Simulation summary

When a defect pair of a substitutional N atom and a substitutional N atom in germanium (at the measured lattice, charge 0, D3d symmetry) is calculated with RPBE (remark: the cell may be too small), the N–Ge separation averaged over 3 neighbours of the defect's other nitrogen atom (64-site supercell, single-k-point sampling) is 1.944 angstrom and the average distance between one of the two defect N atoms and 3 neighboring Ge atoms (64-site supercell, single k-point) is 1.944 angstrom.